Relaxed structures from a DFT study of Ru on Al's site in Al7BN8 (Cm)

They can include metastable forms and reference structures, such as a clean host or a free molecule. Learned potentials proposed many of the starting structures, and made any amorphous part.

A periodic cell (Al104B15N120Ru, charge -4, atomic moments summing to 0.9 μB), relaxed in r2SCAN:
240
Lattice="9.7746 -9.1373 5.2844 -9.7746 -9.1373 -5.2844 4.8652 -9.1373 -10.5552" pbc="T T T"
N -1.689 -20.184 -13.354
Al -0.066 -16.745 -13.174
Al -0.037 -13.751 -13.169
Al 0.044 -22.85 -13.139
Al -4.777 -16.702 -13.135
N -1.858 -17.09 -12.636
Al -2.382 -15.193 -12.445
N 0.855 -21.349 -12.29
N 0.618 -18.31 -12.318
N 0.828 -15.239 -12.292
N -4.253 -15.191 -12.241
B -2.604 -17.982 -11.887
N 2.979 -21.305 -10.683
N 2.977 -15.227 -10.673
N 3.137 -24.333 -10.567
Al 0.118 -21.319 -10.554
Al -0.072 -18.269 -10.613
N 3.108 -18.266 -10.557
Al -4.897 -15.206 -10.554
N -1.789 -15.184 -10.564
Al 0.076 -15.224 -10.572
Al -0.022 -12.175 -10.572
N 3.131 -12.189 -10.551
N -1.918 -12.122 -10.623
N -1.988 -18.297 -10.48
Al 2.512 -22.871 -9.656
N 0.582 -19.76 -9.657
Al 2.468 -19.758 -9.672
N 0.574 -16.777 -9.664
Al 2.456 -16.78 -9.675
Al -2.405 -13.706 -9.673
N 0.6 -13.68 -9.652
Al 2.478 -13.672 -9.665
Al 2.517 -10.685 -9.662
N 5.299 -25.918 -9.618
N 5.464 -22.795 -9.631
N 5.474 -19.804 -9.635
N -4.306 -16.705 -9.609
N 5.484 -16.725 -9.643
Al -2.417 -16.647 -9.617
N -4.288 -13.704 -9.633
N 5.497 -13.728 -9.639
N 0.631 -10.684 -9.646
N 5.5 -10.642 -9.635
Al 4.969 -22.838 -7.855
Al 0.056 -19.811 -7.878
Al 4.935 -19.77 -7.86
Al 9.82 -19.82 -7.855
Al 4.935 -16.759 -7.867
Al 0.053 -16.733 -7.882
Al 9.836 -16.749 -7.855
Al -4.824 -13.681 -7.864
Al 0.059 -13.705 -7.88
Al 4.953 -13.694 -7.865
Al 0.081 -10.637 -7.876
N 3.031 -22.96 -7.801
N 7.913 -19.847 -7.792
N 3.012 -19.662 -7.822
N 3.014 -16.875 -7.831
N -1.865 -16.6 -7.778
N 7.918 -16.647 -7.804
N 7.904 -13.956 -7.779
N -1.859 -13.82 -7.804
N 3.035 -13.574 -7.823
N -6.75 -10.797 -7.847
N 3.069 -10.767 -7.809
Al 5.021 -10.655 -7.845
Al -4.839 -10.647 -7.85
N -1.831 -10.525 -7.801
N 3.033 -7.464 -7.756
N 7.87 -22.499 -7.684
N 0.653 -21.314 -7.003
Al 2.497 -21.32 -6.997
N 5.664 -21.269 -6.996
B 7.336 -21.271 -6.983
N 10.408 -21.343 -7.006
N 0.796 -18.271 -7.036
B 2.437 -18.279 -7.021
N 5.527 -18.257 -6.993
Al 7.375 -18.256 -6.968
N 10.586 -18.282 -7.02
B 7.354 -15.252 -7.026
N -4.074 -15.215 -7.011
B -2.438 -15.215 -6.992
N 0.646 -15.221 -7.017
Al 2.489 -15.224 -7.017
N 5.691 -15.24 -7.022
N 10.428 -15.234 -7.005
Al 7.398 -12.292 -7.007
B -7.312 -12.19 -7.02
N -4.234 -12.172 -7.008
Al -2.396 -12.167 -6.995
N 0.827 -12.17 -7.038
B 2.467 -12.155 -7.019
N 5.547 -12.198 -6.983
N -4.025 -9.129 -7.035
B -2.416 -9.128 -7.002
N 0.682 -9.136 -7.002
Al 2.524 -9.123 -6.979
N 5.664 -9.123 -6.898
N -6.806 -12.229 -5.506
N 2.965 -18.277 -5.442
N 12.756 -18.294 -5.431
N -1.918 -15.218 -5.397
N 7.888 -15.244 -5.389
N 2.977 -12.165 -5.442
N -1.85 -9.128 -5.42
N 2.973 -6.084 -5.385
N 3.12 -21.313 -5.268
Al 5 -21.296 -5.252
Al 0.112 -18.274 -5.274
Al 4.87 -18.261 -5.277
Al 9.926 -18.265 -5.252
Al -0.018 -15.222 -5.296
N 3.129 -15.227 -5.299
Al 5.011 -15.232 -5.264
Al 9.797 -15.238 -5.273
Al -4.913 -12.15 -5.285
N -1.735 -12.184 -5.279
Al 0.13 -12.175 -5.282
Al 4.877 -12.198 -5.277
N 8.009 -12.2 -5.251
N -6.573 -9.229 -5.333
Al -9.722 -9.126 -5.282
Al -4.764 -9.139 -5.265
Al 0.025 -9.13 -5.286
Al 0.132 -6.086 -5.26
N 8.035 -18.257 -5.244
N 3.101 -9.136 -5.224
Al 4.958 -9.137 -5.177
N 0.602 -19.817 -4.377
Al 2.485 -19.823 -4.377
Al -2.395 -16.782 -4.37
N 5.51 -16.771 -4.366
Al 7.389 -16.774 -4.355
N 0.598 -16.725 -4.392
Al 2.485 -16.724 -4.405
N 10.449 -16.726 -4.358
Al 12.386 -16.711 -4.366
N -4.29 -13.67 -4.368
Al -2.404 -13.652 -4.374
N 0.607 -13.724 -4.396
Al 2.484 -13.717 -4.438
N 5.51 -13.692 -4.361
Al 7.388 -13.698 -4.36
N 10.39 -13.725 -4.355
N -4.181 -10.691 -4.413
Al -2.349 -10.676 -4.393
Al -7.236 -10.641 -4.426
N 0.618 -10.638 -4.36
N -4.205 -7.623 -4.385
Al -2.377 -7.586 -4.374
N 0.621 -7.631 -4.352
Al 2.494 -7.629 -4.351
N 0.617 -4.537 -4.364
Al 2.495 -4.533 -4.377
N 5.485 -19.748 -4.349
Al 7.372 -19.733 -4.343
N 5.453 -10.71 -4.321
Al 7.336 -10.747 -4.312
Al 2.493 -10.64 -4.348
Ru -6.948 -7.179 -4.057
N 3.039 -13.743 -2.667
Al -4.785 -10.715 -2.654
Al 0.077 -16.761 -2.595
Al 9.88 -16.757 -2.59
N 3.049 -16.658 -2.62
Al 4.953 -16.738 -2.576
Al 0.072 -13.689 -2.604
Al 4.942 -13.735 -2.574
Al 9.848 -13.695 -2.58
Al 0.079 -10.675 -2.577
Al 0.071 -7.602 -2.577
Al 4.945 -7.614 -2.555
Al 0.067 -4.578 -2.588
N 3.04 -4.471 -2.554
N -1.845 -16.882 -2.541
N 7.961 -16.866 -2.525
N -1.837 -13.575 -2.547
N 7.931 -13.585 -2.512
N -1.822 -10.779 -2.537
N 7.912 -10.803 -2.492
Al 4.934 -10.669 -2.543
N 3.025 -10.533 -2.496
N 3.037 -7.737 -2.509
N -1.827 -7.494 -2.525
N -1.835 -4.698 -2.531
N 0.793 -15.218 -1.801
B 2.452 -15.154 -1.809
N 0.813 -3.05 -1.757
N 0.663 -18.272 -1.74
Al 2.514 -18.239 -1.689
Al -2.364 -15.224 -1.717
N 5.556 -15.237 -1.71
Al 7.382 -15.236 -1.69
N 10.596 -15.221 -1.729
B 12.234 -15.237 -1.715
B -2.42 -12.193 -1.721
N 0.661 -12.185 -1.721
Al 2.504 -12.218 -1.672
N 5.702 -12.194 -1.719
B 7.334 -12.193 -1.694
Al -2.416 -9.138 -1.734
N 0.825 -9.135 -1.737
B 2.453 -9.148 -1.707
N 5.535 -9.137 -1.711
Al 7.375 -9.136 -1.706
B -2.447 -6.098 -1.73
N 0.663 -6.087 -1.718
Al 2.502 -6.086 -1.704
Al -2.395 -3.06 -1.72
N 3.005 -14.998 -0.48
N 7.874 -12.189 -0.114
N 2.979 -9.14 -0.118
Al 0.212 -15.237 0.023
Al 4.79 -15.243 0.041
N 8.044 -15.224 0.028
Al 0.017 -12.186 0.005
Al 4.978 -12.207 0.04
Al 9.765 -12.183 -0.001
Al 0.12 -9.134 0.013
Al 4.874 -9.146 0.009
N 8.009 -9.139 0.019
Al 0.004 -6.084 0
N 3.134 -6.097 0.023
Al 5.007 -6.083 0.028
Al 0.15 -3.038 0.014
N 3.117 -12.199 0.063
N 5.514 -13.722 0.919
Al 7.363 -13.749 0.918
Al 2.493 -10.712 0.931
N 5.499 -10.638 0.917
Al 7.375 -10.639 0.911
Al 2.499 -7.59 0.913
N 5.497 -7.639 0.915
Al 2.518 -4.58 0.911
Al 2.521 -13.847 0.985
Al 9.853 -10.645 2.698
N 7.932 -10.549 2.745
B 7.356 -9.148 3.564

A periodic cell (Al41B6N48Ru, charge -4, atomic moments summing to 1 μB), relaxed in r2SCAN with forces of up to 0.20 eV/Å left:
96
Lattice="9.7657 0 0.0055 4.8829 -9.1373 0.0027 -0.0177 0 -10.5579" pbc="T T T"
Al 9.907 -9.127 -10.499
Al 5.019 -6.105 -10.51
N 12.884 -6.034 -10.544
Al 4.843 -3.061 -10.514
N 7.963 -3.093 -10.474
Al 9.828 -3.11 -10.502
Al 9.661 -6.211 -10.393
Al 2.47 -1.477 -9.713
N 5.007 -7.697 -9.631
N 10.627 -7.68 -9.617
Al 12.51 -7.612 -9.629
N 10.346 -4.618 -9.59
Al 12.21 -4.624 -9.61
N 5.45 -4.542 -9.597
N 5.47 -1.571 -9.598
Al 7.335 -1.585 -9.631
N 10.353 -1.546 -9.641
Al 7.361 -4.69 -9.529
Ru 7.606 -7.26 -9.305
Al 9.762 -7.583 -7.923
Al 9.768 -1.568 -7.876
N 2.97 -1.432 -7.851
Al 4.953 -7.57 -7.842
N 3.013 -4.681 -7.768
Al 4.932 -4.567 -7.827
Al 9.739 -4.606 -7.838
N 7.881 -1.563 -7.789
Al 4.917 -1.467 -7.83
N 12.794 -7.438 -7.671
N 7.86 -4.245 -7.68
N 7.928 -7.983 -7.376
B 2.296 -0.057 -7.402
Al 7.382 -6.087 -7.128
N 0.781 -0.05 -7.061
N 10.576 -6.088 -6.969
B 12.196 -6.115 -6.959
Al 2.448 -3.052 -6.969
N 10.377 -3.06 -6.978
N 5.637 -3.001 -6.976
B 7.314 -2.992 -6.962
N 10.383 -9.116 -6.931
Al 12.218 -9.082 -6.938
N 5.513 -6.064 -6.944
N 7.841 -2.996 -5.372
N 7.985 -6.067 -5.285
N 12.742 -6.077 -5.332
Al 9.732 -3.061 -5.256
Al 0.172 -0.012 -5.255
Al 9.716 -9.124 -5.187
N 12.916 -9.133 -5.217
Al 4.868 -6.081 -5.249
Al 9.856 -6.104 -5.242
N 3.093 -3.044 -5.232
Al 4.974 -3.022 -5.226
N 3.067 -0.036 -4.837
N 5.483 -7.585 -4.35
Al 7.357 -4.575 -4.404
Al 7.383 -7.557 -4.318
N 10.405 -7.61 -4.312
Al 12.268 -7.637 -4.325
N 5.471 -4.573 -4.34
N 10.359 -4.552 -4.327
Al 2.469 -4.545 -4.336
N 10.352 -1.575 -4.329
N 5.514 -1.515 -4.309
Al 7.373 -1.483 -4.329
Al 2.476 -1.592 -4.235
Al 4.945 -7.632 -2.564
Al 4.929 -4.567 -2.556
N 7.9 -4.632 -2.602
N 12.806 -7.75 -2.493
Al 9.813 -7.6 -2.542
N 7.896 -7.42 -2.495
Al 9.799 -4.616 -2.535
N 3.017 -4.472 -2.509
Al 4.919 -1.548 -2.542
Al 9.824 -1.542 -2.549
N 7.914 -1.431 -2.499
N 3.005 -1.749 -2.433
Al 7.401 -9.106 -1.682
N 5.664 -6.093 -1.748
B 7.332 -6.08 -1.737
Al 12.228 -6.11 -1.661
B 2.447 -3.059 -1.664
N 5.523 -3.061 -1.679
Al 7.371 -3.086 -1.658
N 10.553 -3.076 -1.697
B 7.327 -0.059 -1.688
N 0.668 -0.017 -1.732
N 5.697 -0.02 -1.736
N 10.395 -6.113 -1.644
N 7.849 -5.909 -0.348
N 7.863 -0.11 -0.183
N 2.961 -3.087 -0.093
N 3.214 -0.086 -0.04
Al 9.747 -0.064 -0.016

A periodic cell (Al41B6N48Ru, charge +4, net moment 1 μB), relaxed in HSE06 with forces of up to 0.24 eV/Å left:
96
Lattice="9.7657 0 0.0055 4.8829 -9.1373 0.0027 -0.0177 0 -10.5579" pbc="T T T"
Al 5.141 -0.002 -10.553
N 8.007 -9.088 -10.505
Al 9.904 -6.064 -10.526
N 12.944 -6.099 -10.544
N 8.016 -3.045 -10.545
Al 9.897 -3.048 -10.535
N 7.947 -6.072 -10.366
N 5.611 -7.612 -9.622
Ru 7.466 -7.573 -9.597
N 10.418 -7.589 -9.645
Al 12.309 -7.586 -9.646
Al 2.526 -4.604 -9.631
N 10.405 -4.572 -9.61
N 5.498 -4.538 -9.64
Al 7.361 -1.553 -9.64
Al 2.454 -1.55 -9.582
N 5.458 -1.545 -9.628
N 10.364 -1.481 -9.617
Al 7.346 -4.398 -9.53
N 8.067 -7.415 -7.964
Al 4.944 -4.585 -7.851
Al 4.961 -7.646 -7.76
Al 10.041 -7.575 -7.85
N 12.837 -7.532 -7.812
N 3.049 -4.729 -7.786
Al 9.853 -4.546 -7.837
N 7.933 -4.354 -7.76
N 7.888 -1.658 -7.798
Al 9.784 -1.583 -7.848
Al 4.955 -1.519 -7.835
N 2.999 -1.424 -7.734
N 10.405 -9.127 -7
N 5.553 -6.107 -7.001
N 10.635 -6.058 -6.996
B 12.243 -6.047 -6.957
N 5.698 -3.05 -7.016
B 7.329 -3.007 -6.976
N 10.427 -3.05 -6.973
N 0.847 -0.083 -6.98
Al 7.376 -0.023 -6.976
Al 7.358 -5.916 -6.947
Al 2.488 -3.131 -6.938
B 2.306 -0.445 -6.768
N 12.738 -6.1 -5.404
N 7.85 -3.032 -5.404
N 2.946 -0.09 -5.433
Al 4.862 -6.098 -5.276
N 8.019 -6.11 -5.281
Al 9.9 -6.096 -5.253
Al 5.002 -3.055 -5.259
Al 9.75 -3.053 -5.261
Al 4.874 -0.029 -5.284
N 7.993 -0.015 -5.256
N 3.127 -3.074 -5.231
Al 0.08 -0.036 -5.216
Al 7.342 -7.62 -4.47
N 10.344 -7.657 -4.373
Al 12.232 -7.66 -4.384
N 5.48 -7.61 -4.381
Al 2.476 -4.557 -4.354
N 5.495 -4.606 -4.375
Al 7.366 -4.585 -4.423
N 5.475 -1.51 -4.358
Al 7.354 -1.496 -4.358
N 10.361 -4.555 -4.349
Al 2.477 -1.627 -4.306
N 10.371 -1.565 -4.327
Al 4.913 -7.654 -2.619
Al 9.843 -7.592 -2.602
N 7.884 -7.448 -2.586
N 7.89 -4.756 -2.558
Al 9.845 -4.591 -2.582
Al 4.924 -4.52 -2.618
Al 4.959 -1.539 -2.584
Al 9.82 -1.528 -2.566
N 12.78 -7.759 -2.529
N 3.021 -4.433 -2.503
N 3.036 -1.642 -2.474
N 7.907 -1.394 -2.51
B 7.218 -6.093 -2.206
Al 7.356 -9.116 -1.778
N 10.579 -9.131 -1.757
N 5.742 -6.099 -1.823
B 7.34 -0.003 -1.764
N 5.54 -9.126 -1.71
N 10.418 -6.097 -1.704
Al 12.271 -6.1 -1.712
B 2.44 -3.054 -1.708
N 5.536 -3.052 -1.717
Al 7.365 -3.056 -1.707
N 10.583 -3.053 -1.725
Al 5.053 -6.02 -0.058
N 2.979 -3.029 -0.106
N 7.862 0 -0.125
Al 4.876 -3.035 -0.011
Al 9.736 -0.063 -0.033

A periodic cell (Al41B6N48Ru, charge +3, net moment 2 μB), relaxed in HSE06 with forces of up to 0.15 eV/Å left:
96
Lattice="9.7657 0 0.0055 4.8829 -9.1373 0.0027 -0.0177 0 -10.5579" pbc="T T T"
Al 5.099 -0.008 -10.552
N 8.014 -9.124 -10.523
Al 9.869 -6.059 -10.527
N 12.943 -6.101 -10.541
N 7.925 -6.041 -10.454
N 8.014 -3.045 -10.543
Al 9.894 -3.047 -10.533
Al 12.298 -7.59 -9.65
N 5.596 -7.627 -9.635
Ru 7.521 -7.558 -9.596
N 10.401 -7.591 -9.648
Al 2.523 -4.607 -9.635
N 10.404 -4.574 -9.611
N 5.496 -4.538 -9.637
Al 2.453 -1.533 -9.602
N 5.467 -1.548 -9.628
Al 7.366 -1.549 -9.644
N 10.361 -1.489 -9.62
Al 7.353 -4.422 -9.544
N 8.057 -7.441 -7.91
Al 4.948 -4.583 -7.852
Al 9.79 -1.578 -7.852
Al 4.982 -7.636 -7.802
Al 10.005 -7.572 -7.85
N 12.841 -7.528 -7.815
N 3.048 -4.725 -7.786
Al 9.847 -4.545 -7.839
N 7.924 -4.344 -7.756
N 7.892 -1.65 -7.797
Al 4.956 -1.515 -7.838
N 3 -1.422 -7.739
N 10.409 -9.123 -7
N 5.553 -6.102 -7
N 10.635 -6.059 -6.997
B 12.241 -6.049 -6.963
Al 7.364 -5.93 -6.957
N 5.696 -3.045 -7.014
B 7.334 -3.011 -6.984
N 10.425 -3.05 -6.973
N 0.844 -0.079 -6.981
Al 7.379 -0.014 -6.98
Al 2.488 -3.123 -6.945
B 2.313 -0.422 -6.781
N 12.738 -6.1 -5.403
N 7.851 -3.032 -5.399
N 2.947 -0.088 -5.427
Al 4.864 -6.099 -5.281
N 8.018 -6.105 -5.277
Al 9.898 -6.095 -5.254
Al 5.002 -3.054 -5.259
Al 9.749 -3.053 -5.261
Al 4.873 -0.027 -5.286
N 7.992 -0.013 -5.255
N 3.125 -3.072 -5.233
Al 0.082 -0.032 -5.223
Al 7.345 -7.615 -4.458
N 10.345 -7.655 -4.369
Al 12.234 -7.658 -4.379
N 5.481 -7.609 -4.381
Al 2.479 -4.556 -4.354
N 5.49 -4.605 -4.373
Al 7.364 -4.587 -4.417
N 5.475 -1.508 -4.358
Al 7.355 -1.496 -4.357
N 10.364 -4.555 -4.348
Al 2.475 -1.622 -4.309
N 10.368 -1.564 -4.33
Al 4.919 -7.653 -2.614
Al 9.841 -7.596 -2.593
N 7.886 -7.455 -2.579
N 7.891 -4.749 -2.558
Al 9.843 -4.591 -2.58
Al 4.927 -4.53 -2.61
Al 4.959 -1.54 -2.581
Al 9.819 -1.527 -2.564
N 12.783 -7.756 -2.528
N 3.022 -4.436 -2.505
N 3.036 -1.647 -2.482
N 7.906 -1.398 -2.511
B 7.23 -6.095 -2.15
Al 7.355 -9.125 -1.754
N 10.584 -9.134 -1.751
N 5.733 -6.099 -1.816
N 5.536 -9.132 -1.717
N 10.42 -6.097 -1.703
Al 12.273 -6.101 -1.705
B 2.443 -3.055 -1.707
N 5.537 -3.053 -1.716
Al 7.367 -3.058 -1.704
N 10.584 -3.055 -1.726
B 7.342 -0.005 -1.75
N 2.98 -3.035 -0.108
N 7.872 0 -0.128
Al 5.066 -6.049 -0.031
Al 4.878 -3.041 -0.006
Al 9.762 -0.034 -0.017

A periodic cell (Al41B6N48Ru, charge +2, net moment 1 μB), relaxed in HSE06 with forces of up to 0.13 eV/Å left:
96
Lattice="9.7657 0 0.0055 4.8829 -9.1373 0.0027 -0.0177 0 -10.5579" pbc="T T T"
Al 5.026 -6.074 -10.554
N 3.143 -0.043 -10.551
N 12.913 -6.101 -10.531
N 8.012 -3.031 -10.54
Al 9.887 -3.046 -10.537
N 10.345 -7.585 -9.673
Al 12.266 -7.586 -9.656
N 5.577 -7.63 -9.637
Ru 7.574 -7.592 -9.642
Al 2.495 -4.614 -9.64
N 10.373 -4.591 -9.627
N 5.491 -4.544 -9.632
Al 7.356 -4.477 -9.628
N 5.468 -1.554 -9.623
Al 7.364 -1.552 -9.639
Al 2.448 -1.538 -9.606
N 10.358 -1.497 -9.617
N 8.06 -7.334 -7.962
Al 9.971 -7.562 -7.864
Al 4.946 -4.581 -7.856
Al 9.831 -4.551 -7.852
Al 9.788 -1.575 -7.852
Al 4.993 -7.631 -7.829
N 12.826 -7.51 -7.812
N 3.042 -4.723 -7.794
N 7.91 -4.342 -7.793
N 7.89 -1.638 -7.792
Al 4.952 -1.514 -7.838
N 2.996 -1.42 -7.734
N 10.398 -9.113 -7.008
N 5.538 -6.098 -6.991
N 10.631 -6.061 -7.003
B 12.242 -6.069 -6.976
Al 7.348 -5.908 -6.953
N 10.419 -3.055 -6.98
N 5.692 -3.042 -7.011
B 7.329 -3.016 -7
N 0.844 -0.076 -6.975
Al 7.371 0 -6.979
Al 2.484 -3.128 -6.947
B 2.307 -0.421 -6.771
N 12.742 -6.104 -5.399
N 7.848 -3.045 -5.401
N 2.944 -0.08 -5.42
Al 4.869 -6.102 -5.269
N 8.019 -6.102 -5.27
Al 9.9 -6.095 -5.255
Al 5.01 -3.062 -5.252
Al 9.745 -3.057 -5.265
Al 4.87 -0.022 -5.289
N 7.996 -0.01 -5.256
N 3.129 -3.075 -5.237
Al 0.09 -0.021 -5.215
N 10.351 -7.658 -4.371
Al 12.242 -7.658 -4.367
N 5.489 -7.605 -4.363
Al 7.358 -7.595 -4.395
N 5.495 -4.608 -4.357
Al 7.374 -4.601 -4.364
N 10.374 -4.552 -4.355
N 5.48 -1.507 -4.364
Al 7.362 -1.5 -4.362
Al 2.489 -4.559 -4.349
Al 2.479 -1.623 -4.311
N 10.369 -1.566 -4.333
Al 4.949 -7.631 -2.585
Al 9.838 -7.607 -2.591
Al 4.954 -4.552 -2.582
Al 9.845 -4.582 -2.584
Al 4.964 -1.544 -2.584
Al 9.825 -1.523 -2.561
N 12.8 -7.758 -2.523
N 7.912 -7.488 -2.536
N 7.918 -4.703 -2.527
N 3.038 -4.437 -2.504
N 3.043 -1.663 -2.491
N 7.914 -1.389 -2.517
N 5.711 -6.094 -1.755
B 7.316 -6.069 -1.797
Al 2.479 -0.005 -1.758
N 5.719 -0.004 -1.758
N 10.446 -6.097 -1.739
Al 12.284 -6.101 -1.706
B 2.451 -3.064 -1.709
N 10.596 -3.052 -1.726
N 5.545 -3.048 -1.71
Al 7.381 -3.043 -1.705
N 0.656 -0.002 -1.712
B 7.35 -0.002 -1.749
N 7.894 -6.016 -0.216
N 12.75 -9.135 -0.115
N 2.979 -3.048 -0.103
Al 9.82 -6.053 -0.035
Al 4.879 -3.051 -0.001
Al 5.104 -0.026 -0.007
Al 9.771 -0.016 0.002

A periodic cell (Al41B6N48Ru, net moment 1 μB), relaxed in HSE06 with forces of up to 0.13 eV/Å left:
96
Lattice="9.7657 0 0.0055 4.8829 -9.1373 0.0027 -0.0177 0 -10.5579" pbc="T T T"
Al 4.882 -9.114 -10.546
Al 5.026 -6.093 -10.549
N 12.891 -6.099 -10.527
N 8.018 -3.025 -10.545
Al 9.894 -3.036 -10.535
Al 7.36 -4.512 -9.671
N 5.527 -7.619 -9.628
Ru 7.595 -7.579 -9.572
N 10.262 -7.583 -9.625
Al 12.218 -7.571 -9.634
Al 2.489 -4.601 -9.648
N 10.37 -4.593 -9.642
N 5.481 -4.54 -9.641
N 5.504 -1.554 -9.634
Al 2.475 -1.488 -9.626
Al 7.383 -1.549 -9.642
N 10.366 -1.485 -9.629
Al 4.97 -7.619 -7.855
Al 4.952 -4.59 -7.861
Al 9.832 -4.572 -7.865
Al 4.952 -1.523 -7.858
Al 9.833 -7.645 -7.799
N 12.793 -7.496 -7.802
N 3.03 -4.715 -7.798
N 7.913 -4.463 -7.815
N 7.919 -1.668 -7.796
Al 9.839 -1.542 -7.847
N 3.037 -1.412 -7.786
N 7.933 -7.831 -7.583
N 5.538 -6.099 -6.993
Al 7.372 -6.092 -6.951
N 10.591 -6.097 -7.01
B 12.218 -6.092 -6.994
Al 2.497 -3.061 -6.982
N 5.708 -3.055 -7.02
N 10.422 -3.062 -6.997
B 7.332 -3.044 -7.002
N 0.818 -0.018 -6.995
N 5.556 -0.026 -6.982
Al 7.391 -0.014 -6.979
B 2.445 -0.017 -6.924
N 12.74 -6.098 -5.404
N 7.857 -3.046 -5.421
Al 4.872 -6.098 -5.28
Al 9.896 -6.092 -5.252
N 3.132 -3.055 -5.256
Al 9.757 -3.052 -5.282
Al 5.009 -3.049 -5.265
N 2.97 -0.036 -5.349
Al 4.872 -0.016 -5.269
N 8.018 -0.005 -5.253
N 8.02 -6.087 -5.24
Al 0.126 -0.009 -5.248
Al 12.257 -7.652 -4.369
N 5.493 -7.592 -4.36
Al 7.375 -7.586 -4.364
N 10.376 -7.646 -4.362
N 5.485 -4.595 -4.367
Al 7.366 -4.59 -4.384
Al 2.496 -4.543 -4.369
N 10.383 -4.544 -4.361
N 5.499 -1.51 -4.354
Al 7.378 -1.494 -4.368
Al 2.484 -1.581 -4.347
N 10.367 -1.561 -4.346
Al 4.957 -7.618 -2.583
Al 9.839 -7.598 -2.585
N 7.92 -4.655 -2.567
Al 9.841 -4.57 -2.588
Al 4.952 -4.544 -2.587
Al 4.956 -1.533 -2.58
Al 9.839 -1.507 -2.567
N 12.805 -7.744 -2.521
N 7.923 -7.473 -2.535
N 3.038 -4.433 -2.52
N 3.035 -1.66 -2.511
N 7.923 -1.376 -2.518
N 10.613 -9.131 -1.751
N 5.699 -6.075 -1.764
B 7.334 -6.037 -1.768
N 5.542 -9.127 -1.712
Al 7.376 -9.118 -1.727
B 12.231 -9.127 -1.739
N 10.442 -6.087 -1.731
Al 12.279 -6.089 -1.702
B 2.457 -3.041 -1.72
N 5.547 -3.038 -1.714
Al 7.388 -3.029 -1.71
N 10.597 -3.042 -1.733
N 7.869 -5.968 -0.294
N 12.742 -9.116 -0.108
N 2.98 -3.043 -0.121
Al 9.745 -6.058 -0.035
Al 4.88 -3.043 0
N 3.194 -0.062 -0.034
Al 5.064 -0.025 -0.002

A periodic cell (Al41B6N48Ru, charge -1, net moment 2 μB), relaxed in HSE06:
96
Lattice="9.7657 0 0.0055 4.8829 -9.1373 0.0027 -0.0177 0 -10.5579" pbc="T T T"
Al 4.861 -3.043 -10.552
Al 4.901 -9.109 -10.54
Al 5.033 -6.098 -10.539
N 12.887 -6.105 -10.528
N 8.012 -3.028 -10.532
Al 9.885 -3.04 -10.529
Al 7.365 -4.55 -9.656
N 5.517 -7.616 -9.628
N 10.258 -7.588 -9.626
Al 12.214 -7.577 -9.635
Al 2.485 -4.611 -9.649
N 10.367 -4.596 -9.636
N 5.477 -4.538 -9.638
N 5.513 -1.556 -9.628
Al 2.484 -1.488 -9.638
Al 7.388 -1.549 -9.64
N 10.369 -1.493 -9.628
Ru 7.632 -7.499 -9.546
Al 4.984 -7.616 -7.867
Al 4.954 -4.593 -7.861
Al 9.821 -4.572 -7.862
Al 4.953 -1.527 -7.858
Al 9.809 -7.653 -7.798
N 12.792 -7.495 -7.798
N 3.029 -4.724 -7.797
N 7.908 -4.412 -7.785
N 7.927 -1.654 -7.795
Al 9.844 -1.541 -7.848
N 3.042 -1.434 -7.789
N 7.942 -7.853 -7.514
N 5.536 -6.099 -6.991
Al 7.379 -6.115 -7.006
N 10.586 -6.102 -7.011
B 12.216 -6.101 -7
Al 2.499 -3.067 -6.987
N 5.706 -3.055 -7.016
B 7.343 -3.054 -7.006
N 10.424 -3.064 -6.994
N 0.819 -0.02 -6.992
N 5.559 -0.031 -6.979
Al 7.393 -0.012 -6.977
B 2.457 -0.01 -6.916
N 12.741 -6.105 -5.403
N 7.857 -3.039 -5.415
Al 4.876 -6.101 -5.282
N 8.009 -6.08 -5.258
Al 9.882 -6.096 -5.257
N 3.128 -3.065 -5.259
Al 9.755 -3.056 -5.281
Al 5.005 -3.049 -5.265
N 2.969 -0.053 -5.329
Al 4.868 -0.021 -5.269
Al 0.127 -0.012 -5.248
N 8.017 -0.005 -5.247
Al 12.255 -7.653 -4.365
N 5.493 -7.595 -4.361
Al 7.379 -7.585 -4.373
N 10.373 -7.648 -4.363
Al 2.496 -4.553 -4.37
N 5.481 -4.595 -4.368
Al 7.363 -4.588 -4.4
N 10.384 -4.55 -4.364
Al 7.377 -1.495 -4.361
Al 2.479 -1.594 -4.344
N 10.361 -1.567 -4.343
N 5.497 -1.512 -4.348
Al 4.963 -7.621 -2.581
Al 9.834 -7.603 -2.581
N 7.918 -4.642 -2.592
Al 9.835 -4.576 -2.59
Al 4.951 -4.548 -2.586
Al 4.948 -1.535 -2.571
Al 9.837 -1.512 -2.562
N 12.809 -7.747 -2.522
N 7.923 -7.48 -2.544
N 3.038 -4.446 -2.524
N 3.028 -1.682 -2.523
N 7.922 -1.38 -2.512
N 5.696 -6.076 -1.764
B 7.338 -6.025 -1.769
N 5.543 -9.133 -1.716
Al 7.384 -9.13 -1.713
N 10.613 -9.134 -1.745
B 12.232 -9.132 -1.728
N 10.441 -6.091 -1.731
Al 12.278 -6.096 -1.7
B 2.458 -3.047 -1.716
N 5.545 -3.042 -1.711
Al 7.388 -3.039 -1.7
N 10.592 -3.05 -1.73
N 7.878 -5.899 -0.339
N 12.751 -9.118 -0.111
N 2.978 -3.068 -0.124
N 3.2 -0.129 -0.061
Al 9.726 -6.056 -0.033
Al 5.026 -0.034 0.003
